DFT results

* trigonal ordered Zn0.5Hg0.5Te (P3m1), +1.5% equibiaxial strain in (11-20): r2SCAN+SOC E(ε) − E(0) 3.362 meV per atom, mean in-plane stress σ_∥ (positive = tensile) 1.113 GPa
* rhombohedral aluminum monotelluride (R-3m), -1.5% equibiaxial strain in (0001): rev-vdW-DF2 E(ε) − E(0) 3.701 meV per atom, mean in-plane stress σ_∥ (positive = tensile) -1.288 GPa
* rhombohedral CaNiF6 (R-3), uniaxial [1-100] strain of +4.5%, laterally clamped: r2SCAN+rVV10 E(ε) − E(0) 4.228 meV per atom, longitudinal stress in uniaxial tension (+) or compression (−) 2.276 GPa
* orthorhombic Ba3Ti2O7 (Fmm2), uniaxial [010] strain of -2.25%, laterally clamped: r2SCAN+D3(BJ)+SOC E(ε) − E(0) 5.380 meV per atom, longitudinal stress in uniaxial tension (+) or compression (−) -5.652 GPa
* orthorhombic Ga3Al2P3Sb2 (Imm2), -3% equibiaxial strain in (001): r2SCAN+D3(BJ) E(ε) − E(0) 16.92 meV per atom, mean in-plane stress σ_∥ (positive = tensile) -4.057 GPa
* triclinic BeCdGeS3O (P1), -1% equibiaxial strain in (010): DFT-PBEsol E(ε) − E(0) 1.249 meV per atom, mean in-plane stress σ_∥ (positive = tensile) -1.104 GPa
* rhombohedral GaAlNP (R3m), -0.5% equibiaxial strain in (0001): TM E(ε) − E(0) 0.534 meV per atom, mean in-plane stress σ_∥ (positive = tensile) -1.115 GPa
* orthorhombic LaScO3 (Pnma), +1.6% biaxial strain in the (001) plane: r2SCAN+SOC E(ε) − E(0) 5.587 meV per atom, mean in-plane stress σ_∥ (positive = tensile) 4.111 GPa
* orthorhombic nickel monosilicide (Pnma), +1% equibiaxial strain in (100): DFT-PBEsol E(ε) − E(0) 2.248 meV per atom, mean in-plane stress σ_∥ (positive = tensile) 2.859 GPa
* Hf2Sn3S10 (P-3m1), +3.6% shear strain between [11-20] and [0001]: rVV10 E(ε) − E(0) 0.878 meV per atom, shear stress 0.334 GPa
* hexagonal platinum(IV) oxide (P63mc), +2% equibiaxial strain in (0001): DFT (LDA) E(ε) − E(0) 12.84 meV per atom, mean in-plane stress σ_∥ (positive = tensile) 9.169 GPa
* trigonal CsKNaSb (P-3m1), uniaxial [11-20] strain of -4.5%, laterally clamped: DFT-PBEsol E(ε) − E(0) 7.982 meV per atom, longitudinal stress in uniaxial tension (+) or compression (−) -1.487 GPa